[r²SCAN] CuAl2 in I4/mcm, Ge on Cu's site, rich limits set by the pure elements or spontaneous vacancies, ignoring other compounds (remark: not checked against measurements): defect formation energy of dissolved Ge, Cu-rich chemical potentials, bulk Ge reference = 1.29 eV, defect formation energy of dissolved Ge, Al-rich chemical potentials, bulk Ge reference = 0.81 eV
[PBEsol on rescaled r²SCAN geometries] RuSi in Pm-3m, Cl trapped at a vacancy of Si, Cl coordination: 8 Ru + 6 Si, incl. E_f of the Si vacancy, μ_Cl from Cl2(g), μ_Si from elemental Si (remark: not checked against measurements): solution energy without ZPE correction = 3.90 eV, solution energy E_sol with r²SCAN ZPE = 3.92 eV
[RPBE on r²SCAN geometries] TiC in Fm-3m, Pt-for-Ti substitution, element-rich limits at μ_i = μ_i(pure element) or where a vacancy formation energy reaches zero, other compounds neglected (remark: not checked against measurements): defect formation energy of dissolved Pt, Ti-rich chemical potentials, bulk Pt reference = 3.19 eV, defect formation energy of dissolved Pt, C-rich chemical potentials, bulk Pt reference = 2.69 eV
[HSE06 on r²SCAN geometries] an extra Mo atom in amorphous SiBCN with 8% H, charge +2, Fermi level at mid-gap, mean over cells' lowest sites (remark: not checked against measurements; the glass is a bond-switching model; charge or spin leaves the guest in some cells; the guest binds to a flaw of the glass in some cells; the glass settled further in some cells): E_sol (ref. free Mo atom) = -3.36 eV
[r²SCAN] interstitial Ag in amorphous Ti42C17N41, relaxation started from the biggest holes in the network, averaged over sites (remark: not checked against measurements; a learned potential made the glass; the glass settled further at some sites): incorporation energy with respect to bulk Ag = 1.47 eV
[r²SCAN] an extra Mo atom in amorphous TiSi, relaxed from the largest voids, mean over sites (remark: not checked against measurements; a learned potential made the glass): incorporation energy with respect to bulk Mo = 0.04 eV
[RPBE on rescaled r²SCAN geometries] Pd in Fm-3m, O interstitial, lowest-energy site, O coordinated by 4 Pd, relative to gas-phase O2 (remark: the same calculation in r2SCAN missed its lab check on heats of solution; run without spin, though r2SCAN would give the crystal moments): solution energy without ZPE correction = 0.95 eV, solution energy E_sol with r²SCAN ZPE = 0.99 eV
[PBEsol on r²SCAN geometries] ZrN in Fm-3m, Al interstitial (remark: not checked against measurements): E_sol(Al) vs. bulk Al = 8.14 eV
[r²SCAN+rVV10] hydrogenated amorphous SiCN with 39 atomic percent hydrogen (simulated as Si36N22C28H54), one CO molecule, min.-energy site, 1 cell, d(center–nearest atom) = 2.79 Å in pristine glass, min. contact d(C···H) = 2.69 Å (remark: not checked against measurements; the glass is a bond-switching model; for the intact gas, which may also react with the glass): solution energy (relative to the free gas, negative if bound) = -0.28 eV, zero-point energy correction to the solution energy = 0.02 eV
[PBEsol on r²SCAN geometries] an extra Li atom in amorphous MgAl2O4, charge +1, Fermi level at mid-gap, mean over cells' lowest sites (remark: not checked against measurements; a learned potential made the glass): incorporation energy with respect to bulk Li = -2.04 eV, E_sol (ref. free Li atom) = -3.72 eV
[r²SCAN on r²SCAN+rVV10 geometries] non-crystalline Si4O5N2, one H2 molecule, min.-energy site, 1 cell, d(center–nearest atom) = 3.17 Å in pristine glass, min. contact d(H···O) = 2.89 Å (remark: not checked against measurements; a learned potential made the glass): solution energy (relative to the free gas, negative if bound) = -0.05 eV
[r²SCAN on r²SCAN+rVV10 geometries] organosilica glass (SiCOH) with Si:CH3 = 3:1 (model composition Si30C10O55H30), one HF molecule, min.-energy site, 1 cell, d(center–nearest atom) = 2.34 Å in pristine glass, min. contact d(H···O) = 1.63 Å (remark: not checked against measurements; the glass is a bond-switching model): solution energy (relative to the free gas, negative if bound) = -0.47 eV
[rev-vdW-DF2 on r²SCAN+rVV10 geometries] amorphous hydrogenated silicon with 10 at.% hydrogen content (simulated as H12Si108), one CO2 molecule, min.-energy site, 1 cell, d(center–nearest atom) = 2.16 Å in pristine glass, min. contact d(C···H) = 2.29 Å (remark: not checked against measurements; a learned potential made the glass; for the intact gas, which may also react with the glass): solution energy (relative to the free gas, negative if bound) = -0.03 eV
[rev-vdW-DF2 on r²SCAN+rVV10 geometries] hydrogenated amorphous silicon carbonitride (SiCN:H) with 21% H (modelled as Si46N32C26H28), one Ar atom, at one cell's lowest site, centred 2.22 Å from the nearest atom of the undisturbed glass, closest contact Ar to H 2.26 Å (remark: not checked against measurements; the glass is a bond-switching model): solution energy (relative to the free gas, negative if bound) = 0.19 eV
[r²SCAN+rVV10] SiOCN glass (H atomic fraction 11%, model stoichiometry Si40O40N18C10H14), one CO2 molecule, min.-energy site, 1 cell, d(center–nearest atom) = 2.93 Å in pristine glass, min. contact d(O···H) = 2.40 Å (remark: not checked against measurements; the glass is a bond-switching model; for the intact gas, which may also react with the glass): solution energy (relative to the free gas, negative if bound) = -0.54 eV, zero-point energy correction to the solution energy = 0.02 eV
[PBEsol on r²SCAN geometries] HfN in Fm-3m, Au interstitial (remark: not checked against measurements; it pushes an atom of N off its site): E_sol(Au) vs. bulk Au = 10.57 eV
[optB86b-vdW on r²SCAN geometries] Mo2C in Pbcn, Al on C's site, rich limits set by the pure elements or spontaneous vacancies, ignoring other compounds (remark: not checked against measurements): defect formation energy of dissolved Al, Mo-rich chemical potentials, bulk Al reference = 4.33 eV, defect formation energy of dissolved Al, C-rich chemical potentials, bulk Al reference = 4.89 eV
[DD-PBE0 on r²SCAN geometries] interstitial Rb in amorphous InGaZnO4, charge +1, Fermi level at the gap centre, ⟨lowest-energy site⟩ averaged over the simulation cells (remark: not checked against measurements; a learned potential made the glass): E_sol (ref. free Rb atom) = -2.83 eV
[HSE06 on r²SCAN geometries] interstitial Ir in amorphous Si3N4, charge +3, Fermi level at the gap centre, ⟨lowest-energy site⟩ averaged over the simulation cells (remark: not checked against measurements; a learned potential made the glass; charge or spin leaves the guest in some cells; an electronic state is unsure; the guest binds to a flaw of the glass in some cells): E_sol (ref. free Ir atom) = -1.11 eV
[r²SCAN+rVV10 on r²SCAN geometries] one extra Cu atom in a BPSG network with three B and two P to every 14 Si, charge -1, Fermi level at the gap centre, ⟨lowest-energy site⟩ averaged over the simulation cells (remark: not checked against measurements; the glass is a bond-switching model): incorporation energy with respect to bulk Cu = 3.06 eV, E_sol (ref. free Cu atom) = -1.08 eV
[PBEsol on rescaled r²SCAN geometries] Ti2N in P42/mnm, O trapped at a vacancy of Ti, O next to 5 Ti and 2 N, including the vacancy's formation, O taken from O2 gas, removed Ti referred to the pure element (remark: not checked against measurements): solution energy without ZPE correction = -0.60 eV, solution energy E_sol with r²SCAN ZPE = -0.57 eV
[r²SCAN+rVV10 on r²SCAN geometries] interstitial Co in amorphous Al2O3, charge +2, Fermi level at the gap centre, ⟨lowest-energy site⟩ averaged over the simulation cells (remark: not checked against measurements; a learned potential made the glass): incorporation energy with respect to bulk Co = 1.12 eV, E_sol (ref. free Co atom) = -3.78 eV
[HSE06 on r²SCAN geometries] interstitial La in amorphous AlN, charge +2, Fermi level at the gap centre, ⟨lowest-energy site⟩ averaged over the simulation cells (remark: not checked against measurements; a learned potential made the glass; charge or spin leaves the guest in some cells; the glass settled further in some cells): E_sol (ref. free La atom) = -4.22 eV
[r²SCAN+rVV10] organosilicate glass (SiCOH) with CH3/Si = 2/3 (Si27C18O45H54 model), one triplet O2 molecule, min.-energy site, 1 cell, d(center–nearest atom) = 2.67 Å in pristine glass, min. contact d(O···H) = 2.61 Å (remark: not checked against measurements; the glass is a bond-switching model; the search can miss sites where the gas takes an electron or reacts): solution energy (relative to the free gas, negative if bound) = -0.28 eV, zero-point energy correction to the solution energy = 0.02 eV